First-principles data

Q: What does r2SCAN give for MnTe2 (P-3m1)?
A: The magnetocrystalline anisotropy field from self-consistent r2SCAN calculations is 28.2 T, the self-consistent r2SCAN magnetic hardness parameter is 5.55, the self-consistent r2SCAN energy-product limit is 42 kJ/m³ and the r2SCAN saturation magnetization μ_0M_s is 0.46 T.